Computed values

formula  case  method  remark  result
the gas-phase protolysis Nb(OH)2Cl3 + H2O → Nb(OH)3Cl2 + HCl  -  ωB97M-V//ωB97X-D3(BJ)  this method missed its lab check on activation energies  activation enthalpy at 298 K relative to the separated reactants on the singlet surface 2.1 kJ mol⁻¹
gas-phase abstraction Pt(CH3)2(cod) + Br → Pt(CH2)(CH3)(cod) + HBr  cod: 1,5-cyclooctadiene  PBE0-D3(BJ)//ωB97X-D3(BJ)  the same calculation in ωB97M-V missed its lab check on activation energies; the saddle lies below the separated products  activation enthalpy at 298 K relative to the separated reactants on the doublet surface -4.1 kJ mol⁻¹
gas-phase proton-transfer reaction SnCl3F + HF → SnCl2F2 + HCl  -  r²SCAN-D4//ωB97X-D3(BJ)  the same calculation in ωB97M-V missed its lab check on activation energies  activation enthalpy at 298 K relative to the separated reactants on the singlet surface 31.7 kJ mol⁻¹
gas-phase abstraction by OH from the nickel complex Ni(tmeda)Cl2, yielding Ni(CH3N(CH2)CH2CH2N(CH3)CH3)Cl2 and H2O  tmeda: tetramethylethylenediamine  r²SCAN-D4//ωB97X-D3(BJ) (ωB97X-V for some structures)  the same calculation in ωB97M-V missed its lab check on activation energies; spin-contaminated  activation enthalpy at 298 K relative to the separated reactants on the doublet surface -55.7 kJ mol⁻¹
gas-phase abstraction Sc(acac)3 + OH → Sc(CH3C(O)CHC(CH2)O)(acac)2 + H2O  acac: acetylacetonate  ωB97M-V//ωB97X-D3(BJ)  this method missed its lab check on activation energies  activation enthalpy at 298 K relative to the separated reactants on the doublet surface -14.6 kJ mol⁻¹
gas-phase protolysis of Si(CH3)2(N(CH3)2)(OH) with H2O to Si(CH3)(N(CH3)2)(OH)2 + CH4  -  r²SCAN-D4//ωB97X-D3(BJ)  the same calculation in ωB97M-V missed its lab check on activation energies  activation enthalpy at 298 K relative to the separated reactants on the singlet surface 153.5 kJ mol⁻¹
gas-phase proton-transfer reaction SiCl(CH3)3 + PH3 → CH3SiCl(CH3)PH2 + CH4  -  PBE0-D3(BJ)//ωB97X-D3(BJ)  the same calculation in ωB97M-V missed its lab check on activation energies  activation enthalpy at 298 K relative to the separated reactants on the singlet surface 247.1 kJ mol⁻¹
gas-phase protolysis Rh(EtCp)(cod) + CH3OH → Rh(CH3O)(cod) + EtCpH  EtCpH: 1-ethylcyclopentadiene, cod: 1,5-cyclooctadiene  ωB97M-V//ωB97X-D3(BJ)  this method missed its lab check on activation energies; the saddle lies below the separated products  activation enthalpy at 298 K relative to the separated reactants on the singlet surface 109.1 kJ mol⁻¹
gas-phase protonolysis of the In–Cp bond in CpIn by HI, giving InI + CpH  -  r²SCAN-D4//ωB97X-D3(BJ)  the same calculation in ωB97M-V missed its lab check on activation energies  activation enthalpy at 298 K relative to the separated reactants on the singlet surface 17.3 kJ mol⁻¹
NiCl2 + SiH2Cl2 → Ni(SiHCl2)Cl + HCl (silylation, gas phase)  -  ωB97M-V//ωB97X-D3(BJ)  not checked against measurements  298 K activation enthalpy for the triplet channel measured from the separated-reactant asymptote 111.1 kJ mol⁻¹
gas-phase proton-transfer reaction Ti(NH2)2I2 + NH3 → Ti(NH2)3I + HI  -  PBE0-D3(BJ)//ωB97X-D3(BJ)  the same calculation in ωB97M-V missed its lab check on activation energies; the saddle lies below the separated products  activation enthalpy at 298 K relative to the separated reactants on the singlet surface 38.4 kJ mol⁻¹
gas-phase proton-transfer ligand exchange between WO2Cl2 and (CH3)3CNH2 forming WO2((CH3)3CNH)Cl + HCl  -  PBE0-D3(BJ)//ωB97X-D3(BJ)  the same calculation in ωB97M-V missed its lab check on activation energies  activation enthalpy at 298 K relative to the separated reactants on the singlet surface 22.5 kJ mol⁻¹
oxidative addition Mo(CH2CHCHCH2)2(g) + H2O(g) → MoH(CH2CHCHCH2)2(OH)(g)  -  PW6B95-D3(BJ)//ωB97X-D3(BJ)  the same calculation in ωB97M-V missed its lab check on activation energies  activation enthalpy at 298 K relative to the separated reactants on the singlet surface 55.2 kJ mol⁻¹
gas-phase abstraction Mo((CH3)3CN)2(N(CH3)2)2 + CH3 → Mo((CH3)3CN)2(CH3NCH2)(N(CH3)2) + CH4  -  ωB97M-V//ωB97X-D3(BJ)  this method missed its lab check on activation energies  activation enthalpy at 298 K relative to the separated reactants on the doublet surface 30.6 kJ mol⁻¹
gas-phase proton-transfer reaction AlH(CH3)2 + PH3 → Al(CH3)2(PH2) + H2  -  r²SCAN-D4//ωB97X-D3(BJ)  the same calculation in ωB97M-V missed its lab check on activation energies  activation enthalpy at 298 K relative to the separated reactants on the singlet surface 31.5 kJ mol⁻¹
oxidative addition RhCl(CO)(g) + H2S(g) → RhH(SH)Cl(CO)(g)  -  r²SCAN-D4//ωB97X-D3(BJ)  the same calculation in ωB97M-V missed its lab check on activation energies  activation enthalpy at 298 K relative to the separated reactants on the singlet surface -116.3 kJ mol⁻¹
gas-phase protolysis MoH2(EtCp)2 + CH3OH → MoH(CH3O)(EtCp)2 + H2  -  ωB97M-V//ωB97X-D3(BJ)  this method missed its lab check on activation energies  activation enthalpy at 298 K relative to the separated reactants on the singlet surface 222.4 kJ mol⁻¹
abstraction Ga(C2H5)3(g) + Br(g) → Ga(CH3CH)(C2H5)2(g) + HBr(g)  -  PW6B95-D3(BJ)//ωB97X-D3(BJ)  the same calculation in ωB97M-V missed its lab check on activation energies; the saddle lies below the separated products; a lower saddle may exist  activation enthalpy at 298 K relative to the separated reactants on the doublet surface 12.6 kJ mol⁻¹
the gas-phase protolysis SnCl4 + CH3CH(CH3)OH → Sn(CH3CH(CH3)O)Cl3 + HCl  -  r²SCAN-D4//ωB97X-D3(BJ)  the same calculation in ωB97M-V missed its lab check on activation energies; the saddle lies below the separated products  activation enthalpy at 298 K relative to the separated reactants on the singlet surface 24.1 kJ mol⁻¹
gas-phase protolysis Ir(CH2CHCHCH2)Cp + HCOOH → Ir(CH2CHCHCH2)(HCOO) + CpH  -  PBE0-D3(BJ)//ωB97X-D3(BJ)  the same calculation in ωB97M-V missed its lab check on activation energies; the saddle lies below the separated products  activation enthalpy at 298 K relative to the separated reactants on the singlet surface 126.6 kJ mol⁻¹
gas-phase proton-transfer reaction MoCl2F2 + HF → MoClF3 + HCl  -  CCSD(T)//ωB97X-D3(BJ)  the same calculation in ωB97M-V missed its lab check on activation energies; its basis overbinds saddles with such heavy atoms, so the barrier is probably too low  298 K activation enthalpy for the triplet channel measured from the separated-reactant asymptote 40.8 kJ mol⁻¹
oxidative addition Mo(C6H6)(CO)2(g) + H2O(g) → MoH(C6H6)(OH)(CO)2(g)  -  r²SCAN-D4//ωB97X-D3(BJ)  the same calculation in ωB97M-V missed its lab check on activation energies  activation enthalpy at 298 K relative to the separated reactants on the singlet surface 4.5 kJ mol⁻¹
gas-phase proton-transfer reaction Ga(CH3)2(NH2) + NH3 → Ga(CH3)(NH2)2 + CH4  -  PBE0-D3(BJ)//ωB97X-D3(BJ)  the same calculation in ωB97M-V missed its lab check on activation energies  activation enthalpy at 298 K relative to the separated reactants on the singlet surface 79.7 kJ mol⁻¹
gas-phase reaction CpRh(C4H6) + CH3CH2OH → Rh(CH2CHCHCH2)(CH3CH2O) + C5H6  -  PBE0-D3(BJ)//ωB97X-D3(BJ)  the same calculation in ωB97M-V missed its lab check on activation energies; the saddle lies below the separated products  activation enthalpy at 298 K relative to the separated reactants on the singlet surface 124.3 kJ mol⁻¹
gas-phase proton-transfer reaction MoOF4 + H2O2 → MoO(OOH)F3 + HF  -  PW6B95-D3(BJ)//ωB97X-D3(BJ)  the same calculation in ωB97M-V missed its lab check on activation energies  activation enthalpy at 298 K relative to the separated reactants on the singlet surface 34.3 kJ mol⁻¹
the gas-phase protolysis NiCp2 + PH3 → Ni(PH2)Cp + CpH  -  PW6B95-D3(BJ)//ωB97X-D3(BJ)  the same calculation in ωB97M-V missed its lab check on activation energies  298 K activation enthalpy for the triplet channel measured from the separated-reactant asymptote 131.8 kJ mol⁻¹
gas-phase proton-transfer reaction MoOCl4 + CH3CH2OH → MoO(CH3CH2O)Cl3 + HCl  -  ωB97M-V//ωB97X-D3(BJ)  this method missed its lab check on activation energies  activation enthalpy at 298 K relative to the separated reactants on the singlet surface -3.2 kJ mol⁻¹
gas-phase protolysis TaH3Cp2 + CH3OH → TaH2(CH3O)Cp2 + H2  -  ωB97M-V//ωB97X-D3(BJ)  this method missed its lab check on activation energies  activation enthalpy at 298 K relative to the separated reactants on the singlet surface 124.0 kJ mol⁻¹
gas-phase ligand exchange between MoH3Cl and SiH4 to form MoH4 and SiH3Cl  -  PW6B95-D3(BJ)//ωB97X-D3(BJ)  not checked against measurements; the saddle lies below the separated products  298 K activation enthalpy for the triplet channel measured from the separated-reactant asymptote 60.9 kJ mol⁻¹
oxidative addition RhH(PF3)3(g) + Si2H6(g) → RhH(SiH3)2(PF3)3(g)  -  PBE0-D3(BJ)//ωB97X-D3(BJ)  the same calculation in ωB97M-V missed its lab check on activation energies  activation enthalpy at 298 K relative to the separated reactants on the singlet surface -7.0 kJ mol⁻¹
gas-phase addition of H2S to MoO2Cl2 to form MoO(OH)(SH)Cl2  -  ωB97M-V//ωB97X-D3(BJ)  not checked against measurements  activation enthalpy at 298 K relative to the separated reactants on the singlet surface 92.5 kJ mol⁻¹
gas-phase reaction CpRu(CO)2(C2H5) + PH3 → Ru(C2H5)(PH2)(CO)2 + C5H6  -  PW6B95-D3(BJ)//ωB97X-D3(BJ)  the same calculation in ωB97M-V missed its lab check on activation energies; the saddle lies below the separated products  activation enthalpy at 298 K relative to the separated reactants on the singlet surface 138.0 kJ mol⁻¹